PBE+D3(BJ) run on monoclinic Ta2MoReS8 (Cm, No. 8) (remark: doubtful) finished: density of states N(E) averaged over approximately EF ± 0.4 eV = 0.247 states/eV per atom
DFT-LDA run on Cu2Sb (P4/nmm) finished: density of states N(E) averaged over approximately EF ± 0.4 eV = 0.288 states/eV per atom
r2SCAN meta-GGA run on Na2Al2SiGe (P4mm), neutral Na-on-Ge antisite, 24-atom cell finished: density of states N(E) averaged over approximately EF ± 0.4 eV = 0.207 states/eV per atom
revPBE run on tetragonal ZrSnTe (P4/nmm, No. 129) (remark: doubtful) finished: density of states N(E) averaged over approximately EF ± 0.4 eV = 0.253 states/eV per atom
TPSS run on lautite (CuAsS) (Pnma, No. 62), P(As), P doping level: 25% finished: density of states N(E) averaged over approximately EF ± 0.4 eV = 0.094 states/eV per atom
optB88-vdW run on rhombohedral Hf4C3N (R-3m, No. 166), B(C) (site 2 of 2), 1 of 12 replaced finished: density of states N(E) averaged over approximately EF ± 0.4 eV = 0.150 states/eV per atom
r2SCAN meta-GGA run on ZrTiSnSe6, I substituting for Se (next to 2 Sn and 1 Ti) in a sheet, 8.33% I finished: density of states N(E) averaged over approximately EF ± 0.4 eV = 0.199 states/eV per atom
DFT (PBEsol) run on cubic LiMgPtSn (F-43m, No. 216), Ti(Mg), 1 of 8 replaced finished: density of states N(E) averaged over approximately EF ± 0.4 eV = 0.261 states/eV per atom
PBE+SOC run on monoclinic Sr2Pd2In (C2/c, No. 15), Ag(Pd), Ag doping level: 25% finished: density of states N(E) averaged over approximately EF ± 0.4 eV = 0.529 states/eV per atom
DFT-LDA run on trigonal VMoS2Se2 (P3m1, No. 156) finished: density of states N(E) averaged over approximately EF ± 0.4 eV = 0.383 states/eV per atom, spin polarization near the Fermi level = -8.64 %, maximum atom-resolved spin moment = 0.413 μ_B
r2SCAN+rVV10 run on hexagonal NbWS2Te2 (P-6m2, No. 187) finished: density of states N(E) averaged over approximately EF ± 0.4 eV = 0.512 states/eV per atom
DFT (PBE) run on α-MoB (110), slab thickness = 6.6 Å finished: density of states N(E) averaged over approximately EF ± 0.4 eV = 0.511 states/eV per atom
LDA (VWN) run on trigonal VSSe (P3m1, No. 156) finished: density of states N(E) averaged over approximately EF ± 0.4 eV = 0.771 states/eV per atom, maximum atom-resolved spin moment = 0.000 μ_B
DFT (PBEsol) run on alpha-TiPt, neutral V(Pt), 32-atom host supercell finished: density of states N(E) averaged over approximately EF ± 0.4 eV = 1.026 states/eV per atom
DFT (PBE) run on monoclinic Ti3IrSi4 (Pm, No. 6), neutral V(Ti) (site 1 of 3), 32-atom host supercell finished: density of states N(E) averaged over approximately EF ± 0.4 eV = 0.559 states/eV per atom
DFT (PBE) run on trigonal Si2CGe (P3m1, No. 156), neutral C(Si) (next to 4 Ge), 32-atom host supercell (remark: doubtful) finished: density of states N(E) averaged over approximately EF ± 0.4 eV = 0.173 states/eV per atom
AM05 run on tetragonal PtGa2 (I4/mmm, No. 139), -0.8% biaxial strain in the (001) plane finished: density of states N(E) averaged over approximately EF ± 0.4 eV = 0.382 states/eV per atom
DFT (PBEsol) run on WGe2 (I4/mmm), neutral H interstitial, 27-atom cell finished: density of states N(E) averaged over approximately EF ± 0.4 eV = 0.255 states/eV per atom
rSCAN run on hexagonal CaCoAuAl9 (P-6m2, No. 187) finished: density of states N(E) averaged over approximately EF ± 0.4 eV = 0.328 states/eV per atom
DFT (PBEsol) run on ZrTaC2 (R-3m), neutral Zr-on-Ta antisite, 28-atom cell finished: density of states N(E) averaged over approximately EF ± 0.4 eV = 0.267 states/eV per atom
DFT (PBE) run on rhombohedral PdNi (R-3m, No. 166), neutral Ni(Pd), 32-atom host supercell finished: density of states N(E) averaged over approximately EF ± 0.4 eV = 1.504 states/eV per atom, spin polarization near the Fermi level = -64.58 %, net magnetic moment of the simulation cell (spin only) = 17.11 μ_B, maximum atom-resolved spin moment = 0.818 μ_B
DFT (PBE) run on Ga2CO (P3m1), neutral Ga vacancy (next to 3 C and 1 O), 36-atom cell (remark: doubtful: the average over energy may be far from the value at the Fermi level itself, and can even change the other way) finished: density of states N(E) averaged over approximately EF ± 0.4 eV = 0.125 states/eV per atom
DFT (PBEsol) run on orthorhombic ordered W0.125Mo0.875N (Pmm2, No. 25), neutral V(Mo) (site 5 of 5), 32-atom host supercell finished: density of states N(E) averaged over approximately EF ± 0.4 eV = 0.385 states/eV per atom
r2SCAN meta-GGA run on tetragonal ZrV2 (I4_1/amd, No. 141), Na(Zr), +2.4% biaxial strain in the (001) plane, 1/8 doping finished: density of states N(E) averaged over approximately EF ± 0.4 eV = 1.436 states/eV per atom